DFT results

As measured, AlN (zincblende, F-43m) at ambient pressure has a band gap of 5.34 eV. 3C-AlN (at 12 GPa) was studied in GW (G0W0 from HSE06), where its calculated band gap equals 5.44 eV.
monoclinic In₃Na₂TiO₆ in C2/m was studied in EV93, where its maximum local spin moment equals 0.603 Bohr magnetons.
Within PBEsol+DMFT, cubic Nb₄Fe₄Ru₄Al₃Ga in P4̄3m is found to have a largest long-lived d-shell local moment in the paramagnetic state of 0.054 Bohr magnetons and a maximum instantaneous local moment of a d shell of 1.698 Bohr magnetons.
NiAlCl6 in C2/m (+3% biaxial strain in the (100) plane) was studied in HSEsol, where its calculated band gap equals 0.91 eV.